Simulation summary

1. a-B2O3 on top of InAlAs2: r²SCAN with hybrid band edges (remark: a learned potential made the glass; this method failed its lab check) electron barrier 4.237 eV, hole barrier 4.786 eV
2. GaP (100)–Ni interface: r²SCAN with HSE06 band edges (remark: this method failed a lab check: a barrier's change between two contacts on one III–V crystal; this method failed a lab check: a barrier's change between two nitrides or other such compounds on Si or Ge) electron barrier 1.19 eV, hole barrier 1.05 eV [measured: Ni on GaP: Schottky barrier for electrons = 1.27 eV (300 K, n-type, highest reported value)]
3. La(111) on Hf-ended SrHfO3(010) (orthorhombic perovskite structure): r²SCAN+rVV10 with HSE06 band edges electron barrier 1.16 eV
4. YH2 on ZnO(10-10): r²SCAN with HSE06 band edges (remark: this method failed its lab check) electron barrier -0.11 eV, hole barrier 2.61 eV
5. SrTl (110) (Pm-3m)/AlInN2 (100) (Pmc2_1) [wurtzite (11-20)]: r²SCAN+rVV10 with HSE06 band edges (remark: this method failed a lab check: a barrier's change between two metals on one substrate) electron barrier 1.08 eV, hole barrier 1.43 eV
6. 6H-SiC (000-1)–Y2In interface: r²SCAN with HSE06 band edges (remark: this method failed its lab check) electron barrier 2.09 eV, hole barrier 0.82 eV
7. Zn (0001) (P6_3/mmc)/SrUO4 (01-12) (R-3m): r²SCAN+rVV10 with HSE06 band edges (remark: this method failed a lab check: a barrier's change between two metals on one substrate) electron barrier 0.54 eV, hole barrier 2.83 eV
8. HoS (100) (Fm-3m)/BiFeO3 (11-20) (R3c): r²SCAN+rVV10 with HSE06 band edges (remark: this method failed a lab check: a barrier's change between two metals on one substrate; 4f levels left out) electron barrier 0.74 eV, hole barrier 2.64 eV